First-principles data

crystal	space group	method	remark	result
Fm-3m BaO(100) on Fd-3m Ge(110), fit 2	-	r2SCAN+rVV10 with HSE06 band edges	-	VBM of BaO relative to Ge -2.07 eV; CBM of BaO relative to Ge 0.489 eV
CaSi on a GaAs(001) substrate	-	r2SCAN with HSE06 band edges	this method failed a lab check: a barrier's change between two contacts on one III–V crystal; this method failed a lab check: a barrier's change between two nitrides or other such compounds on Si or Ge	electron injection barrier 0.301 eV; hole injection barrier 0.925 eV
trigonal Si<sub>3</sub>N<sub>4</sub>(10-10)/orthorhombic ZnGeN<sub>2</sub>(010) heterojunction	-	r2SCAN+rVV10 with HSE06 band edges	-	VBM of Si<sub>3</sub>N<sub>4</sub> relative to ZnGeN<sub>2</sub> 0.409 eV; CBM of Si<sub>3</sub>N<sub>4</sub> relative to ZnGeN<sub>2</sub> 3.29 eV
VN(100)/ML WSe<sub>2</sub> contact	-	r2SCAN+rVV10 with HSE06 band edges	this method failed a lab check: a barrier's change between two contacts, against spectra	electron injection barrier 0.437 eV; hole injection barrier 1.31 eV
orthorhombic RuB<sub>2</sub>(001)/tetragonal NbO<sub>2</sub>(100) contact	-	r2SCAN+rVV10 with HSE06 band edges	this method failed a lab check: a barrier's change between two metals on one substrate	electron injection barrier 0.444 eV; hole injection barrier 1.07 eV
hexagonal PtSn(10-10)/tetragonal SnO(001) contact	-	r2SCAN+rVV10 with HSE06 band edges	this method failed a lab check: a barrier's change between two metals on one substrate	electron injection barrier -0.252 eV; hole injection barrier 0.494 eV
MgMn2O4	I41/amd	revTPSS	-	calculated E<sub>g</sub> 1.09 eV
monoclinic HfSe<sub>3</sub>(101)/trigonal La<sub>2</sub>O<sub>3</sub>(01-11) heterojunction	-	r2SCAN+rVV10 with HSE06 band edges	-	VBM of HfSe<sub>3</sub> relative to La<sub>2</sub>O<sub>3</sub> 2.05 eV; CBM of HfSe<sub>3</sub> relative to La<sub>2</sub>O<sub>3</sub> -2.40 eV
(Sr,Tc)O<sub>x</sub>-inserted amorphous SiO<sub>2</sub>/HfO<sub>2</sub> (inserted cations: 50% Sr, 50% Tc)	-	DFT-r2SCAN	a learned potential made the glass	ΔV<sub>T</sub> -0.829 V; change in thickness on adding the layer 4.20 angstrom; relative energy per cation (crystalline oxide = 0) -0.899 eV
P63/mmc Mg(10-10) on P63mc ZnO(10-10)	-	r2SCAN+rVV10	this method failed a lab check: work of separation	work per unit area to separate the interface into two free surfaces 2.08 J/m²
cubic CuCl(110)/orthorhombic P(010) heterojunction	-	r2SCAN+rVV10 with HSE06 band edges	-	VBM of CuCl relative to P -0.717 eV; CBM of CuCl relative to P 1.25 eV
cubic Pd(100) on top of orthorhombic GeSe(100)	-	r2SCAN+rVV10	-	closest atomic contact across the interface 2.33 angstrom; interfacial dipole 0.959 eV
interface between BaMo and HfO<sub>2</sub>	-	DFT-r2SCAN	a learned potential made the glass	work function Φ of the detached electrode 2.41 eV; work per unit area to separate the interface without relaxation 2.46 J/m²
Cu<sub>3</sub>Au(111)/ML SnS<sub>2</sub> contact	-	r2SCAN+rVV10 with HSE06 band edges	the sheet didn't stay whole; this method failed a lab check: a barrier's change between two contacts, against spectra	electron injection barrier 0.222 eV; hole injection barrier 2.24 eV
orthorhombic LaInO<sub>3</sub>(001)/tetragonal GeO<sub>2</sub>(110) heterojunction	-	r2SCAN+rVV10 with HSE06 band edges	-	VBM of LaInO<sub>3</sub> relative to GeO<sub>2</sub> 0.746 eV; CBM of LaInO<sub>3</sub> relative to GeO<sub>2</sub> 1.35 eV
Fm-3m Al(100) on P4/nmm AcOCl(001)	-	r2SCAN+rVV10 with HSE06 band edges	this method failed a lab check: a barrier's change between two metals on one substrate	electron injection barrier 2.23 eV; hole injection barrier 3.46 eV